{"compound": "In(OH)2(H2O)–AsH2 + H2O (aqueous In–As cleavage, InAs cluster model)", "system": "4 further explicit waters, in pure water, hydrolysis", "method": "ωB97M-V/SMD//B3LYP-D4", "remark": "this method missed its lab check; the change with temperature is unreliable; the metal has fewer neighbors than in many solids, so may react far more easily than its film; the metal may hold too few waters; ωB97M-V's barriers on metals are below measured ones", "overall free-energy barrier ΔG‡ (80 °C, largest climb from the reactants or any earlier minimum) [kJ/mol]": 105.5, "log10 of the per-bond transition state theory rate in s⁻¹ at 80 °C in pure H2O": -2.7, "overall free-energy barrier ΔG‡ (160 °C, largest climb from the reactants or any earlier minimum) [kJ/mol]": 122.8, "log10 of the per-bond transition state theory rate in s⁻¹ at 160 °C in pure H2O": -1.9}
{"compound": "reaction Ru(CH3)Cp(CO)2* → Ru(CH3)Cp(CO)* + CO* on Ru(0001) precovered with 10.1 H per nm²", "system": "1.59 nm² cell", "method": "harmonic transition-state theory on rev-vdW-DF2", "remark": "this method missed its lab check on clean surfaces' barriers; the search may have missed a lower arrangement of the layer; may be too fast, as any rise to the separated fragments isn't counted", "base-10 logarithm of the forward reaction rate constant in s⁻¹ at 200 °C": 10.4, "base-10 logarithm of the forward reaction rate constant in s⁻¹ at 300 °C": 10.9, "base-10 logarithm of the forward reaction rate constant in s⁻¹ at 400 °C": 11.3, "decadic logarithm of the reactive sticking coefficient at 300 °C in the absence of blocking by the layer": 0.0}